First-principles data

| crystal | space group | system | functional | remark | result | lab value |
|---|---|---|---|---|---|---|
| (100)-oriented EuFCl surface | P4/nmm | film thickness 10.1 Å | HSE06 | - | ionization potential 3.5 eV | - |
| LaScVAsO8 | I-4m2 | - | PBEsol+U | - | enthalpy of mixing ΔH_mix from the I-4m2 end members Sc2VAsO8 and La2VAsO8 48.24 meV/atom | - |
| MgMn2F6 | R-3 | - | PBEsol+SOC | - | maximum local spin moment 4.553 Bohr magnetons; highest atom-resolved orbital moment m_L in absolute value 0.000 Bohr magnetons | - |
| (110)-oriented Ta4Nb2C5 surface | C2/m | film thickness 9.0 Å | HSE06 | - | electron work function 3.5 eV | - |
| CuAuB2S4 | P1 | - | WC | doubtful: it includes the strain energy of another functional's geometry | enthalpy of mixing ΔH_mix from the P21 end members CuBS2 and AuBS2 10.37 meV/atom | - |
| ScNbO4 | C2/c | - | r2SCAN | - | heat of formation -3.3 eV per atom | - |
| LiTaCoGa | F-43m | molybdenum on the tantalum site, 1-in-8 replacement | PBEsol | doubtful: the moment doesn't fit the electron count, so bands are partly filled on this k-mesh | net μ_spin per cell 0.714 Bohr magnetons; maximum local spin moment 0.202 Bohr magnetons | - |
| ThCuAsO | P4/nmm | - | MACE-MPA-0 (machine-learned potential) | - | lowest zone-centre optic mode frequency (negative when imaginary) 73.81 cm⁻¹ | - |
| Pt6CuSb | Fm-3m | - | HSE06 | - | density of states within about 0.4 eV of the Fermi energy 0.493 states/eV per atom | - |
| CsMg3CdAs3 | Pmm2 | neutral fluorine interstitial, 32-atom supercell, elemental reference states | HSE06 | doubtful: it includes the strain energy of another functional's geometry | formation enthalpy -2.8 eV | - |
| K2FeGeTe4 | I-42m | - | r2SCAN | - | maximum local spin moment 3.513 Bohr magnetons | - |
| TiIr | - | slab cut parallel to the (010) plane, thickness ≈ 8 Å, indexed as {110} in the underlying tetragonal cell, Co substituted for the outermost Ir | MS-PBEl | - | density of states within about 0.2 eV of the Fermi energy 1.062 states/eV per atom | - |
| Ga2Al3As3Sb2 | Imm2 | - | HSE06 | - | heat of formation -0.4 eV per atom | - |
| Li2SiO3 | Cmc21 | (110) surface, 4.7 Å film | revTPSS | - | conduction band minimum below the vacuum level 1.4 eV | - |
| BeO | P42/mnm | - | PBEsol | - | absorption edge at α = 10 μm⁻¹ 7.798 eV; optical reflectance for 589 nm light 7.459 %; index of refraction at 589 nm 1.751; 589 nm extinction coefficient 0.000; index of refraction at 193 nm 1.949; 193 nm extinction coefficient 0.000 | BeO (hexagonal, P63mc): refractive index 1.72 (at 589 nm) |
| Co2PtNi | I4/mmm | - | r2SCAN+rVV10 | - | density of states within about 0.4 eV of the Fermi energy 0.806 states/eV per atom; electron spin polarization in an energy window around E_F -65.39 %; maximum local spin moment 2.085 Bohr magnetons | - |
| TiNiCu2 | - | (001) film, about 10 Å thick ({001} on the underlying tetragonal axes), with Co for the outermost Cu | PBEsol | - | avg. NN distance r_NN 2.471 angstrom; thickness t measured between outermost atomic centres 8.883 angstrom; nearest-neighbor distance between a substituted site and the rest of the film 2.450 angstrom | - |
| AgIBr2 | C2/m | cadmium on the silver site, 1-in-8 replacement | r2SCAN+SOC | doubtful: it includes the strain energy of another functional's geometry | ΔE_sub -0.7 eV | - |
| Si7C | Pm | phosphorus on the silicon site (site 5 of 7), doped with 7.14% phosphorus | WC | - | density of states within about 0.4 eV of the Fermi energy 0.201 states/eV per atom | - |
| WSSe | Pnnm | isolated sheet, 3L | HSE06+D3 | - | cleavage energy 0.4 J/m² | - |
| (100)-oriented ScHfCu surface | P4/nmm | film thickness 4.7 Å | PET-MAD-S 1.6 (machine-learned potential) | - | surface energy γ 1.9 J/m² | - |
| fluorite-type AuIn2 | - | silver on the indium site, 1-in-16 replacement | BEEF-vdW | doubtful | ΔE_sub 0.3 eV | - |
| ordered PtS1.5Se0.5 | - | tellurium on the sulfur site (site 1 of 3) in a sheet, doped with 5.56% tellurium | r2SCAN | doubtful | conduction band minimum below the vacuum level 4.4 eV | - |
| (001)-oriented LuVO4 surface | P2/c | film thickness 7.6 Å | MACE-MPA-0 (machine-learned potential) | - | surface energy γ 0.6 J/m² | - |